Simulation summary

When monoclinic CdPt2Si2 in C2/m is calculated with LDA, the N(E) within ~0.2 eV of EF is 0.331 states/eV per atom. When cubic Cu3AsS4 in P-43m (P = 0.5 GPa) is calculated with PBEsol+D3(BJ), the N(E) within ~0.2 eV of EF is 0.265 states/eV per atom. We ran r²SCAN on cubic PtGaGe in F-43m (same cell size and shape as CoGaGe) and found that its N(E) within ~0.2 eV of EF is 0.285 states/eV per atom and its mean Fermi speed is 10.38 10⁵ m/s. When cubic TaIrCo4 in F-43m is calculated with PBEsol, the N(E) within ~0.2 eV of EF is 1.627 states/eV per atom, the spin polarization near the Fermi level is -57.39 %, the Hill shear modulus is 113.0 GPa, the polycrystalline Young's modulus (Hill) is 295.1 GPa, the C11 is 402.9 GPa and the C12 is 179.0 GPa. We ran r²SCAN on orthorhombic AlSn3Cu2 in Fmm2 (uniaxially strained by -3.6% along [010]) and found that its N(E) within ~0.2 eV of EF is 0.336 states/eV per atom, its strain energy is 7.728 meV atom⁻¹ and its longitudinal stress in uniaxial tension (+) or compression (−) is -3.434 GPa. When orthorhombic LaNi3Ag2 in Cmmm is calculated with r²SCAN, the N(E) within ~0.2 eV of EF is 0.597 states/eV per atom, the polarization-averaged intraband plasma energy is 3.512 eV and the ⟨ρλ⟩ (orientational average) is 15.32 10⁻¹⁶ Ω m². When tetragonal MnCo2AuN in P4/mmm is calculated with PBEsol+SOC, the N(E) within ~0.2 eV of EF is 0.823 states/eV per atom, the highest spin moment of any atom is 3.230 μ_B and the maximum on-site orbital magnetic moment (absolute value) is 0.048 μ_B. When rhombohedral PtTe in R-3m (biaxially strained by -0.8% in the (0001) plane) is calculated with r2SCAN+rVV10, the N(E) within ~0.2 eV of EF is 0.438 states/eV per atom and the mean Fermi speed is 8.349 10⁵ m/s. We ran r2SCAN+SOC on orthorhombic RhCu5 in Cmmm (strained +5.4% in shear between [100] and [001]) and found that its N(E) within ~0.2 eV of EF is 0.438 states/eV per atom, its strain energy is 9.554 meV atom⁻¹ and its σ_shear is 4.589 GPa. When cubic Ca3AuN in Pm-3m (uniaxially strained by -2.4% along [001]) is calculated with MS-PBEl, the N(E) within ~0.2 eV of EF is 0.529 states/eV per atom, the strain energy is 4.699 meV atom⁻¹ and the longitudinal stress in uniaxial tension (+) or compression (−) is -2.588 GPa. We ran r²SCAN on orthorhombic TaTiCN in Pmn2_1 and found that its N(E) within ~0.2 eV of EF is 0.258 states/eV per atom. We ran PBEsol on orthorhombic Ga2AlPBi2 in Imm2 and found that its N(E) within ~0.2 eV of EF is 0.064 states/eV per atom, its Hill shear modulus is 25.95 GPa, its polycrystalline Young's modulus (Hill) is 66.81 GPa, its Poisson's ratio (Hill) is 0.287, its longitudinal sound velocity vl (polycrystalline) is 3.743 km s⁻¹ and its polycrystalline transverse sound velocity is 2.045 km s⁻¹.